Calculated properties

compound	case	theory	remark	quadrupole coupling C_Q of ¹¹⁵In [MHz]
a-InGaZnO4 (cooling rate 270 K/ps)	In atom (bonded to 6 O; 2.68 Å from the defect) at interstitial H (charge +1; as a hydroxyl; nearest metals Ga at 2.4 Å, Ga at 2.6 Å, In at 2.7 Å, In at 2.8 Å and Ga at 2.9 Å)	HSE06 on r2SCAN geometries	such values missed their lab check, which had only other elements; a learned potential made the glass	244